crystal	case	method	remark	O 1s binding energy shift without final-state effects, relative to the O average in the defect-free film [eV]	initial-state O 1s core-level binding energy shift relative to the same atom in the defect-free structure [eV]
amorphous InGaZnO_x (In/Ga/Zn molar ratio 3/1/2)	O atom (bonded to 2 In, 1 Ga and 1 Zn; 3.50 Å from the defect) at interstitial H (charge -1; as a hydroxyl; nearest metals Zn at 2.3 Å, Ga at 2.4 Å, Zn at 2.7 Å, In at 2.8 Å and Ga at 2.8 Å)	r²SCAN	not checked against measurements; a learned potential made the glass; it may ionize in a larger cell; metals trap two of the electrons, and in HSE06 such forms are almost never as stable as charge +1; includes a lasting rearrangement of the glass; without the cell's charged background, about 0.2 eV higher per unit of positive charge; with the core hole its sign may differ	-0.01	0.02
amorphous InGaZnO4	O atom (bonded to 2 Ga and 1 Zn; 3.23 Å from the defect) at an O vacancy (charge 0; the missing O was bonded to 2 In, 1 Ga and 1 Zn; nearest metals In at 1.9 Å, Zn at 2.0 Å, Ga at 2.0 Å, In at 2.1 Å and Zn at 3.3 Å)	r²SCAN	not checked against measurements; a learned potential made the glass; with the core hole its sign may differ	-0.38	-0.36
a-Ga-Zn-O (cation ratio Ga:Zn = 1:1)	O atom (bonded to 2 Ga and 1 Zn; 3.62 Å from the defect) at an O vacancy (charge +2; the missing O was bonded to 2 Ga and 2 Zn; nearest metals Ga at 2.5 Å, Zn at 2.6 Å, Zn at 3.0 Å, Ga at 3.1 Å and Zn at 3.1 Å)	r²SCAN	not checked against measurements; a learned potential made the glass; without the cell's charged background, about 0.2 eV higher per unit of positive charge; with the core hole its sign may differ	0.82	0.43
amorphous InGaZnO_x (In/Ga/Zn molar ratio 2/1/2)	O atom (bonded to 2 In and 2 Zn; 2.75 Å from the defect) at interstitial H (charge -1; as a hydroxyl; nearest metals Zn at 2.5 Å, In at 2.6 Å, Ga at 2.6 Å, Zn at 2.6 Å and Zn at 2.7 Å)	r²SCAN	not checked against measurements; a learned potential made the glass; it may ionize in a larger cell; metals trap two of the electrons, and in HSE06 such forms are almost never as stable as charge +1; without the cell's charged background, about 0.2 eV higher per unit of positive charge; with the core hole its sign may differ	0.09	-0.10
amorphous InGaZnO_x (In/Ga/Zn molar ratio 1/1/4)	O atom (neighbours In at 2.05 Å (which has 4 O), In at 2.25 Å (6 O), In at 2.27 Å (6 O), Zn at 2.28 Å (4 O); 1.96 Å from the defect) at an O vacancy (charge +2; the missing O was bonded to 1 In and 3 Zn; nearest metals Zn at 1.9 Å, Zn at 2.1 Å, In at 2.2 Å, Zn at 2.5 Å and Zn at 3.6 Å)	r²SCAN	not checked against measurements; a learned potential made the glass; without the cell's charged background, about 0.2 eV higher per unit of positive charge; with the core hole its sign may differ	0.73	0.70
amorphous InGaZnO_x (In/Ga/Zn molar ratio 5/1/3)	O atom (bonded to 2 In and 2 Zn; 3.01 Å from the defect) at interstitial H (charge +1; as a hydroxyl; nearest metals Zn at 2.2 Å, Ga at 2.4 Å, In at 2.5 Å, In at 2.8 Å and In at 2.9 Å)	r²SCAN	not checked against measurements; a learned potential made the glass; without the cell's charged background, about 0.2 eV higher per unit of positive charge; with the core hole its sign may differ	0.43	0.03
amorphous In-Ga-Zn oxide (In:Ga:Zn = 10:1:1)	O atom (bonded to 3 In; to 4 In without the defect; 3.00 Å from the defect) at an O vacancy (charge +2; the missing O was bonded to 2 In and 1 Ga; nearest metals In at 2.0 Å, In at 2.2 Å, Ga at 2.3 Å, In at 3.6 Å and Zn at 3.8 Å)	r²SCAN	not checked against measurements; a learned potential made the glass; includes a lasting rearrangement of the glass; without the cell's charged background, about 0.2 eV higher per unit of positive charge; with the core hole its sign may differ	-0.18	-0.49
amorphous InGaZnO_x (In/Ga/Zn molar ratio 1/3/2)	O atom (bonded to 1 Ga and 2 Zn; 3.09 Å from the defect) at an O vacancy (charge 0; the missing O was bonded to 1 In, 1 Ga and 1 Zn; nearest metals Zn at 1.7 Å, In at 2.0 Å, Ga at 2.6 Å, Zn at 3.2 Å and Ga at 3.6 Å)	r²SCAN	not checked against measurements; a learned potential made the glass; with the core hole its sign may differ	-0.42	-0.22
amorphous InGaZnO_x (In/Ga/Zn molar ratio 4/2/3)	O atom (bonded to 2 In and 2 Zn; 3.01 Å from the defect) at an O vacancy (charge 0; the missing O was bonded to 2 In and 1 Ga; nearest metals Ga at 1.6 Å, In at 1.8 Å, In at 1.9 Å, In at 3.1 Å and Ga at 3.3 Å)	r²SCAN	not checked against measurements; a learned potential made the glass; with the core hole its sign may differ	-0.07	0.08
amorphous InGaZnO_x (In/Ga/Zn molar ratio 4/1/1)	O atom (bonded to 1 In, 1 Ga and 1 Zn; 3.58 Å from the defect) at interstitial H (charge +1; as a hydroxyl; nearest metals In at 2.7 Å, In at 2.8 Å, In at 2.9 Å, In at 3.0 Å and In at 3.1 Å)	r²SCAN	not checked against measurements; a learned potential made the glass; includes a lasting rearrangement of the glass; without the cell's charged background, about 0.2 eV higher per unit of positive charge; with the core hole its sign may differ	0.06	-0.09
amorphous InGaZnO_x (In/Ga/Zn molar ratio 2/1/1)	O atom (bonded to 2 In and 1 Ga; 3.15 Å from the defect) at interstitial H (charge +1; as a hydroxyl; nearest metals Ga at 2.4 Å, In at 2.5 Å, Zn at 2.6 Å, In at 2.6 Å and Zn at 3.0 Å)	r²SCAN	not checked against measurements; a learned potential made the glass; without the cell's charged background, about 0.2 eV higher per unit of positive charge; with the core hole its sign may differ	0.10	-0.07
a-In-Zn-O (cation ratio In:Zn = 1:1)	O atom (bonded to 2 In and 2 Zn; 3.13 Å from the defect) at an O vacancy (charge 0; the missing O was bonded to 2 In and 2 Zn; nearest metals Zn at 1.6 Å, In at 2.0 Å, Zn at 2.1 Å, In at 2.3 Å and Zn at 3.4 Å)	r²SCAN	not checked against measurements; a learned potential made the glass; it may ionize in a larger cell; with the core hole its sign may differ	-0.03	-0.02
amorphous InGaZnO_x (In/Ga/Zn molar ratio 3/2/1)	O atom (bonded to 3 In and 1 Ga; 3.51 Å from the defect) at interstitial H (charge +1; as a hydroxyl; nearest metals Ga at 2.4 Å, In at 2.6 Å, Zn at 2.6 Å, Ga at 2.8 Å and In at 3.1 Å)	r²SCAN	not checked against measurements; a learned potential made the glass; without the cell's charged background, about 0.2 eV higher per unit of positive charge; with the core hole its sign may differ	0.47	0.15
amorphous InGaZnO_x (In/Ga/Zn molar ratio 1/1/2)	O atom (bonded to 2 In and 2 Zn; 3.34 Å from the defect) at interstitial H (charge +1; as a hydroxyl; nearest metals Zn at 2.6 Å, In at 2.6 Å, In at 2.8 Å, Zn at 2.8 Å and Ga at 3.0 Å)	r²SCAN	not checked against measurements; a learned potential made the glass; without the cell's charged background, about 0.2 eV higher per unit of positive charge; with the core hole its sign may differ	0.38	0.20
amorphous In-Ga-Zn oxide (In:Ga:Zn = 1:3:6)	O atom (bonded to 1 In, 1 Ga and 1 Zn; to 2 In, 1 Ga and 1 Zn without the defect; 3.47 Å from the defect) at interstitial H (charge -1; as a hydroxyl; nearest metals Zn at 2.4 Å, Zn at 2.7 Å, In at 2.7 Å, In at 2.7 Å and In at 2.8 Å)	r²SCAN	not checked against measurements; a learned potential made the glass; metals trap two of the electrons, and in HSE06 such forms are almost never as stable as charge +1; includes a lasting rearrangement of the glass; without the cell's charged background, about 0.2 eV higher per unit of positive charge; with the core hole its sign may differ	-0.36	-1.02
amorphous InGaZnO_x (In/Ga/Zn molar ratio 3/1/1)	O atom (bonded to 2 In and 2 Ga; 3.82 Å from the defect) at interstitial H (charge +1; as a hydroxyl; nearest metals Zn at 2.4 Å, Zn at 2.4 Å, In at 2.6 Å, Zn at 2.8 Å and Zn at 2.9 Å)	r²SCAN	not checked against measurements; a learned potential made the glass; without the cell's charged background, about 0.2 eV higher per unit of positive charge; with the core hole its sign may differ	0.56	-0.07